DFT results

Task: estimate the RPBE result for rock-salt ZnO ((001) in-plane biaxial strain of +1.6%, no out-of-plane cell relaxation).
Answer: reciprocal of the direction-averaged inverse hole effective mass 0.807 m_e
Measurements on unstrained ZnO (wurtzite, P63mc) find a hole mass of 0.59 m_e.